Computed values

* Ni3Hg2S2 (space group R-3m, #166): DFT (r2SCAN) √⟨v_F²⟩ 4.35 10⁵ m/s, ω_p,a 4.04 eV, ħω_p,b 4.04 eV, ω_p (E ∥ c) 2.39 eV
* Na3Sr3Zn (space group Imm2, #44): DFT (r2SCAN) √⟨v_F²⟩ 5.03 10⁵ m/s, ω_p,a 3.08 eV, ħω_p,b 3.85 eV, ω_p (E ∥ c) 3.39 eV
* YVB4 (space group Pbam, #55): DFT (r2SCAN) √⟨v_F²⟩ 2.76 10⁵ m/s, ω_p,a 1.41 eV, ħω_p,b 1.73 eV, ω_p (E ∥ c) 2.24 eV
* Hf3AlN (space group Cmcm, #63): DFT (r2SCAN) √⟨v_F²⟩ 4.62 10⁵ m/s, ω_p,a 5.62 eV, ħω_p,b 1.84 eV, ω_p (E ∥ c) 3.39 eV
* NiRhSn4 (space group P4/mmm, #123): DFT (r2SCAN) √⟨v_F²⟩ 7.63 10⁵ m/s
* ordered Zr0.25Ti0.75Al (space group P4/mmm, #123): DFT (r2SCAN) √⟨v_F²⟩ 3.73 10⁵ m/s, ω_p,a 4.32 eV, ħω_p,b 4.32 eV, ω_p (E ∥ c) 3.29 eV
* Ti2VPd (space group Fm-3m): DFT (r2SCAN) √⟨v_F²⟩ 2.66 10⁵ m/s, ω_p,a 3.32 eV, ħω_p,b 3.32 eV, ω_p (E ∥ c) 3.32 eV
* V3N2 (space group R-3c, #167): DFT (r2SCAN) √⟨v_F²⟩ 2.44 10⁵ m/s, ω_p,a 3.36 eV, ħω_p,b 3.36 eV, ω_p (E ∥ c) 3.50 eV
* Nb2Ge (space group Pnma): DFT (r2SCAN) √⟨v_F²⟩ 4.43 10⁵ m/s
* Sc2WC2 (space group C2/c, #15): DFT (r2SCAN) √⟨v_F²⟩ 3.59 10⁵ m/s, ω_p,a 3.21 eV, ħω_p,b 2.79 eV, ω_p (E ∥ c) 3.05 eV
* Na3Ba2Si2 (space group Cmmm): DFT (r2SCAN) √⟨v_F²⟩ 5.47 10⁵ m/s, ω_p,a 4.28 eV, ħω_p,b 1.50 eV, ω_p (E ∥ c) 3.46 eV
* Hf2Te (space group C2/m, #12): DFT (r2SCAN) √⟨v_F²⟩ 2.67 10⁵ m/s, ω_p,a 1.58 eV, ħω_p,b 2.88 eV, ω_p (E ∥ c) 1.68 eV
* W3Ni3C (space group Fd-3m, #227): DFT (r2SCAN) √⟨v_F²⟩ 1.44 10⁵ m/s, ω_p,a 1.91 eV, ħω_p,b 1.91 eV, ω_p (E ∥ c) 1.91 eV
* Hf3C2O (space group Immm, #71): DFT (r2SCAN) √⟨v_F²⟩ 8.63 10⁵ m/s, ω_p,a 6.41 eV, ħω_p,b 7.13 eV, ω_p (E ∥ c) 4.69 eV
* L11 silver antimony telluride: DFT (r2SCAN) √⟨v_F²⟩ 5.10 10⁵ m/s, ω_p,a 2.39 eV, ħω_p,b 2.39 eV, ω_p (E ∥ c) 2.38 eV
* NbSi2 (niobium disilicide) (space group Cmcm, #63): DFT (r2SCAN) √⟨v_F²⟩ 5.05 10⁵ m/s, ω_p,a 4.31 eV, ħω_p,b 3.63 eV, ω_p (E ∥ c) 4.45 eV
* Bi3Te2S2 (space group C2/m, #12): DFT (r2SCAN) √⟨v_F²⟩ 5.33 10⁵ m/s, ω_p,a 2.55 eV, ħω_p,b 4.00 eV, ω_p (E ∥ c) 1.52 eV
* HfTa3C2 (space group P3m1, #156): DFT (r2SCAN) √⟨v_F²⟩ 3.12 10⁵ m/s, ω_p,a 3.46 eV, ħω_p,b 3.46 eV, ω_p (E ∥ c) 3.46 eV
* Ta5Ga2C3 (space group R-3m): DFT (r2SCAN) √⟨v_F²⟩ 5.13 10⁵ m/s, ω_p,a 3.82 eV, ħω_p,b 3.82 eV, ω_p (E ∥ c) 1.57 eV
* Pd2AsTe (space group P21/c, #14): DFT (r2SCAN) √⟨v_F²⟩ 4.03 10⁵ m/s, ω_p,a 3.33 eV, ħω_p,b 3.00 eV, ω_p (E ∥ c) 3.22 eV
* In2SbTe (space group P4/mmm): DFT (r2SCAN) √⟨v_F²⟩ 10.97 10⁵ m/s, ω_p,a 6.03 eV, ħω_p,b 6.03 eV, ω_p (E ∥ c) 5.68 eV
* Sc2Cu2P3 (space group R-3m, #166): DFT (r2SCAN) √⟨v_F²⟩ 4.26 10⁵ m/s, ω_p,a 3.59 eV, ħω_p,b 3.59 eV, ω_p (E ∥ c) 2.21 eV
* Ti4N (space group Cmmm): DFT (r2SCAN) √⟨v_F²⟩ 2.87 10⁵ m/s, ω_p,a 2.30 eV, ħω_p,b 2.21 eV, ω_p (E ∥ c) 3.45 eV
* monoclinic tantalum ditelluride (space group C2/m, #12): DFT (r2SCAN) √⟨v_F²⟩ 4.08 10⁵ m/s, ω_p,a 1.47 eV, ħω_p,b 3.53 eV, ω_p (E ∥ c) 1.49 eV, average plasma frequency parallel to the layers calculated with r2SCAN 2.70 eV
* alpha-WB (space group I41/amd): DFT (r2SCAN) √⟨v_F²⟩ 7.04 10⁵ m/s, ω_p,a 6.31 eV, ħω_p,b 6.31 eV, ω_p (E ∥ c) 4.97 eV
* D022 hafnium trialuminide (space group I4/mmm, #139): DFT (r2SCAN) √⟨v_F²⟩ 7.56 10⁵ m/s, ω_p,a 5.17 eV, ħω_p,b 5.17 eV, ω_p (E ∥ c) 4.76 eV
* SnTa3S6 (space group P63/mcm, #193): DFT (r2SCAN) √⟨v_F²⟩ 4.23 10⁵ m/s, ω_p,a 2.86 eV, ħω_p,b 2.86 eV, ω_p (E ∥ c) 0.57 eV
* Rh4SnSb (space group Cmcm): DFT (r2SCAN) √⟨v_F²⟩ 2.81 10⁵ m/s, ω_p,a 3.09 eV, ħω_p,b 2.27 eV, ω_p (E ∥ c) 3.66 eV
* Rh2In3 (space group P-3m1, #164): DFT (r2SCAN) √⟨v_F²⟩ 5.97 10⁵ m/s, ω_p,a 5.82 eV, ħω_p,b 5.82 eV, ω_p (E ∥ c) 5.12 eV
* Y2AsS (space group R-3m, #166): DFT (r2SCAN) √⟨v_F²⟩ 8.54 10⁵ m/s, ω_p,a 4.82 eV, ħω_p,b 4.82 eV, ω_p (E ∥ c) 5.30 eV
* SrSc2 (space group I4/mmm, #139): DFT (r2SCAN) √⟨v_F²⟩ 2.63 10⁵ m/s, ω_p,a 3.04 eV, ħω_p,b 3.04 eV, ω_p (E ∥ c) 0.96 eV
* TiAl3-type HfGa3: DFT (r2SCAN) √⟨v_F²⟩ 9.05 10⁵ m/s, ω_p,a 5.71 eV, ħω_p,b 5.71 eV, ω_p (E ∥ c) 5.12 eV